Simulation summary

At the PBEsol level, the (101) surface of Ta4CoSi (P4/mcc) (3.9 Å film) shows an E_surf of 2.88 J/m^2.
According to SOGGA, the (11-20) surface of Cu1 Ru1 (P-6m2, No. 187) (7.8-Å-thick slab) (remark: doubtful: it includes the strain energy of another functional's geometry) has an E_surf of 2.56 J/m^2.